{"compound": "AlClF2 adspecies on the Al termination of Ni2Al3(10-11)", "method": "rev-vdW-DF2", "zero-point energy change on adsorption (ΔZPE) [eV]": 0.01, "Bader charge on the adsorbate (net) [e]": -1.42, "adsorption-induced work function change at a coverage of one adsorbate per 1.21 nm² [eV]": 0.79, "top harmonic vibrational frequency of the adsorbed species [cm⁻¹]": 539}
{"compound": "ZB GaAs", "system": "Pt interstitial defect, charge +1, spin 1/2, about C1 symmetry, nucleus: Pt with 3 As at 2.36 to 2.62 Å and 3 Ga at 2.43 to 2.73 Å, part of the defect, 2.36 Å from the atom with the most spin", "method": "r2SCAN on HSE06 geometries", "remark": "transition-metal guests' couplings missed their lab check; much of the isotropic part may be the PAW potential's error; the orbital term is left out, and may be large; in a test radical the isotropic part was over 25% off the all-electron value", "isotropic hfcc for ¹⁹⁵Pt [MHz]": -334}
{"compound": "the aqueous cleavage of the Si-Sb bond of SiH2(OH)-SbH2 (a cluster model of antimony-doped silicon) by OH⁻ with N(CH3)4⁺", "system": "3 further explicit waters, etchant at 1 mol/L, its parts already together, direct path with no adduct", "method": "PBE0-D3(BJ)/SMD//B3LYP-D4", "remark": "this method missed its lab check", "ΔGRC relative to isolated reactants (T = 25 °C) [kJ/mol]": -18.8, "Gibbs energy of the first transition state relative to the separated reactants (Si-O forms, Si-Sb breaks and 2 H transfers, 25 °C) [kJ/mol]": 38.1, "relative free energy of the post-cleavage intermediate carrying a new group on its center (25 °C, sum of isolated reactants set to zero) [kJ/mol]": -46.6, "G(TS2) − G(separated reactants) for H transfer at 25 °C [kJ/mol]": -27.2, "ΔGPC relative to isolated reactants (T = 25 °C) [kJ/mol]": -69.2}
{"compound": "β-Si3N4 (0001) surface without adsorbates", "system": "N atom (in C8H21N2Si; bonded to 2 C and Si) of reacted SiH2(NEt2)2 (split into C8H21N2Si (on N and Si) and H (on Si)), areal coverage of 0.67 per square nanometer", "method": "HSE06 ΔSCF on r2SCAN+rVV10 geometries", "remark": "its lab check passed, but had no case like this; the surface is metastable, as it has a lower form; other products may be lower", "N 1s BE (vs. E_vac of the adsorbate-free surface, one-point calibration to experiment) [eV]": 404.60, "XPS chemical shift of N 1s from the substrate component [eV]": 1.95}